Simulation summary

We ran DFT-HSE06 on a Ga-on-As antisite in zinc blende gallium arsenide (in its lowest form at each charge) and found that its lowest of the three principal elastic dipole components, charge -1, Fermi level pinned to the VBM (positive = lattice dilation) is -1.3 eV, its second-largest principal value of the elastic dipole tensor Pij at q = -1 with the Fermi level at the valence band edge (positive sign for expansion) is 4.4 eV and its maximum eigenvalue of the elastic dipole tensor Pij for q = -1 and EF = E_VBM (positive = expansive) is 4.4 eV.

When one Ne atom in amorphous TiSi2O6 (at one cell's lowest site, centred 3.03 Å from the nearest atom of the undisturbed glass, closest contact Ne to O 3.03 Å) is calculated with rev-vdW-DF2 on r2SCAN+rVV10 geometries (remark: not checked against measurements; a learned potential made the glass), the dissolution energy (referenced to the free gas, negative if favorable) is -0.10 eV.